Computed values

| formula | case | functional | remark | result |
|---|---|---|---|---|
| the reaction CCHCHCHCCHO* + O* → CCCHCHCCHO* + OH* on Mo(111) | - | rev-vdW-DF2 | - | carbon-hydrogen distance in the activated complex (bond being broken) 1.48 Å; transition-state H–O distance for the bond being formed 1.33 Å; abs(ν<sub>imag</sub>) at the TS, rigid slab 1549 1/cm; q<sub>Bader</sub>(ads) at the TS -3.28 e; ZPVE correction to the forward barrier height -0.13 eV |
| CHCHCHCCCHO* + O* → CHCHCHCCCO* + OH* step on the (10-11) surface of Ru | - | rev-vdW-DF2 | - | carbon-hydrogen distance in the activated complex (bond being broken) 1.49 Å; transition-state H–O distance for the bond being formed 1.21 Å; abs(ν<sub>imag</sub>) at the TS, rigid slab 1558 1/cm; q<sub>Bader</sub>(ads) at the TS -1.96 e; ZPVE correction to the forward barrier height -0.18 eV |
| dissociation of adsorbed CH<sub>3</sub>CHOH into adsorbed CH<sub>2</sub>CHOH and H on Ir(111) | - | rev-vdW-DF2 | - | carbon-hydrogen distance in the activated complex (bond being broken) 1.48 Å; abs(ν<sub>imag</sub>) at the TS, rigid slab 744 1/cm; q<sub>Bader</sub>(ads) at the TS 0.00 e; ZPVE correction to the forward barrier height -0.14 eV |
| Rh(acac)3 + O → Rh(CH<sub>3</sub>C(O)CHC(CH<sub>2</sub>)O)(acac)2 + OH (reactants and products adsorbed on Rh(111)) | acac: acetylacetonate | rev-vdW-DF2 | the barrier may be too low, as DFT didn't follow the whole path | carbon-hydrogen distance in the activated complex (bond being broken) 1.39 Å; transition-state H–O distance for the bond being formed 1.19 Å; abs(ν<sub>imag</sub>) at the TS, rigid slab 1119 1/cm; q<sub>Bader</sub>(ads) at the TS -1.24 e; ZPVE correction to the forward barrier height -0.13 eV |